Simulation summary

Ba2BiCmO6 (P2_1/c) (at a temperature of 300 K) was studied in DFT (r2SCAN), where its median free path of the heat carriers equals 4.6 nm, its median group velocity vg of the heat carriers equals 1.8 km/s and its median τph (heat carriers) equals 2.7 ps.
Within DFT (r2SCAN), CuAuS4 (P2/c) (at a temperature of 600 K) is found to have a median free path of the heat carriers of 41 nm, a median group velocity vg of the heat carriers of 2.2 km/s and a median τph (heat carriers) of 16 ps.
Within r2SCAN+rVV10, zinc-blende GaSb (F-43m) (at a temperature of 300 K) is found to have a median free path of the heat carriers of 480 nm, a median group velocity vg of the heat carriers of 2.3 km/s and a median τph (heat carriers) of 250 ps.
Within r2SCAN+U, 2H delafossite CuCrO2 (at a temperature of 600 K) is found to have a median free path of the heat carriers of 44 nm, a median group velocity vg of the heat carriers of 3.8 km/s and a median τph (heat carriers) of 9.5 ps.
Within r2SCAN+U, CrNbO4 (I41md) (at 300 K) is found to have a median free path of the heat carriers of 33 nm, a median group velocity vg of the heat carriers of 4.0 km/s and a median τph (heat carriers) of 5.5 ps.
Within DFT (r2SCAN), Ba2AgTaO6 (Fm-3m) (at a temperature of 300 K) is found to have a median free path of the heat carriers of 16 nm, a median group velocity vg of the heat carriers of 2.6 km/s and a median τph (heat carriers) of 6.9 ps.
Within r2SCAN+rVV10, ordered CuAlTe1.5S0.5 (C2) (at a temperature of 300 K) is found to have a median free path of the heat carriers of 180 nm, a median group velocity vg of the heat carriers of 2.2 km/s and a median τph (heat carriers) of 75 ps.
Within DFT (r2SCAN), K2Y4Cu4Se9 (C2/m) (at a temperature of 300 K) is found to have a median free path of the heat carriers of 23 nm, a median group velocity vg of the heat carriers of 2.0 km/s and a median τph (heat carriers) of 11 ps.
Within r2SCAN+rVV10, CaIn2As2 (R-3m) (at a temperature of 300 K) is found to have a median free path of the heat carriers of 42 nm, a median group velocity vg of the heat carriers of 1.9 km/s and a median τph (heat carriers) of 21 ps.
Within DFT (r2SCAN), potassium electro-sodalite (K4Al3Si3O12) (at a temperature of 300 K) is found to have a median free path of the heat carriers of 17 nm, a median group velocity vg of the heat carriers of 3.3 km/s and a median τph (heat carriers) of 5.7 ps.
Within DFT (r2SCAN), SrSb2O6 (P6_3/mcm) (at a temperature of 300 K) is found to have a median free path of the heat carriers of 48 nm, a median group velocity vg of the heat carriers of 2.9 km/s and a median τph (heat carriers) of 17 ps.
PdBr2 (C2/c) (at a temperature of 300 K) was studied in r2SCAN+rVV10, where its median free path of the heat carriers equals 8.8 nm, its median group velocity vg of the heat carriers equals 1.3 km/s and its median τph (heat carriers) equals 6.3 ps.
Within DFT (r2SCAN), Ca5Ga6O14 (Cmc2_1) (at a temperature of 300 K) is found to have a median free path of the heat carriers of 27 nm, a median group velocity vg of the heat carriers of 3.1 km/s and a median τph (heat carriers) of 6.7 ps.
Within r2SCAN+rVV10, InGeS3 (P-31m) (at a temperature of 600 K) is found to have a median free path of the heat carriers of 28 nm, a median group velocity vg of the heat carriers of 2.7 km/s and a median τph (heat carriers) of 8.6 ps.
Within DFT (r2SCAN), Ca3InN3 (Cmcm) (at 600 K) is found to have a median free path of the heat carriers of 22 nm, a median group velocity vg of the heat carriers of 3.3 km/s and a median τph (heat carriers) of 4.9 ps.
YNbO4 (P2/c) (at a temperature of 300 K) was studied in DFT (r2SCAN), where its median free path of the heat carriers equals 21 nm, its median group velocity vg of the heat carriers equals 3.3 km/s and its median τph (heat carriers) equals 5.4 ps.
cubic BN (at a temperature of 600 K) was studied in DFT (r2SCAN), where its median free path of the heat carriers equals 65 nm, its median group velocity vg of the heat carriers equals 9.0 km/s and its median τph (heat carriers) equals 6.1 ps.
Within DFT (r2SCAN), quartz-type GaAsO4 (at a temperature of 300 K) is found to have a median free path of the heat carriers of 30 nm, a median group velocity vg of the heat carriers of 2.3 km/s and a median τph (heat carriers) of 12 ps.
KV3O8 (P2_1/m) (at a temperature of 300 K) was studied in DFT (r2SCAN), where its median free path of the heat carriers equals 9.6 nm, its median group velocity vg of the heat carriers equals 2.7 km/s and its median τph (heat carriers) equals 3.5 ps.
Within DFT (r2SCAN), CaFe2PN (Cmcm) (at a temperature of 600 K) is found to have a median free path of the heat carriers of 24 nm, a median group velocity vg of the heat carriers of 3.9 km/s and a median τph (heat carriers) of 6.0 ps.
Within DFT (r2SCAN), ZnZrF6 (R-3) (at a temperature of 300 K) is found to have a median free path of the heat carriers of 7.1 nm, a median group velocity vg of the heat carriers of 2.4 km/s and a median τph (heat carriers) of 2.9 ps.
Within DFT (r2SCAN), Mg3B7O13F boracite (at a temperature of 600 K) is found to have a median free path of the heat carriers of 36 nm, a median group velocity vg of the heat carriers of 5.4 km/s and a median τph (heat carriers) of 6.3 ps.
YH2Br (P-3m1) (at 300 K) was studied in r2SCAN+rVV10, where its median free path of the heat carriers equals 29 nm, its median group velocity vg of the heat carriers equals 2.4 km/s and its median τph (heat carriers) equals 11 ps.
B20 PtAl (at a temperature of 300 K) was studied in DFT (r2SCAN), where its median free path of the heat carriers equals 33 nm, its median group velocity vg of the heat carriers equals 2.1 km/s and its median τph (heat carriers) equals 20 ps.
YBS3 (P2_1/c) (at a temperature of 300 K) was studied in DFT (r2SCAN), where its median free path of the heat carriers equals 28 nm, its median group velocity vg of the heat carriers equals 2.9 km/s and its median τph (heat carriers) equals 8.9 ps.
IrSbS (Pca21) (at 300 K) was studied in DFT (r2SCAN), where its median free path of the heat carriers equals 110 nm, its median group velocity vg of the heat carriers equals 2.7 km/s and its median τph (heat carriers) equals 42 ps.
Within DFT (r2SCAN), NaBa4Sb3O12 (Im-3m) (at a temperature of 600 K) is found to have a median free path of the heat carriers of 11 nm, a median group velocity vg of the heat carriers of 2.8 km/s and a median τph (heat carriers) of 3.3 ps.
FeVSbO6 (P4_2nm) (at a temperature of 600 K) was studied in r2SCAN+U, where its median free path of the heat carriers equals 20 nm, its median group velocity vg of the heat carriers equals 3.9 km/s and its median τph (heat carriers) equals 3.6 ps.
scheelite SmVO4 (at a temperature of 300 K) was studied in DFT (r2SCAN), where its median free path of the heat carriers equals 34 nm, its median group velocity vg of the heat carriers equals 3.0 km/s and its median τph (heat carriers) equals 9.3 ps.
RbNaS (P4/nmm) (at 300 K) was studied in r2SCAN+rVV10, where its median free path of the heat carriers equals 26 nm, its median group velocity vg of the heat carriers equals 2.0 km/s and its median τph (heat carriers) equals 11 ps.
Ca2AlGeP (P2_1/m) (at a temperature of 300 K) was studied in DFT (r2SCAN), where its median free path of the heat carriers equals 17 nm, its median group velocity vg of the heat carriers equals 2.9 km/s and its median τph (heat carriers) equals 5.3 ps.
Within r2SCAN+rVV10, IO2F (P212121) (at 300 K) is found to have a median free path of the heat carriers of 10 nm, a median group velocity vg of the heat carriers of 1.9 km/s and a median τph (heat carriers) of 5.3 ps.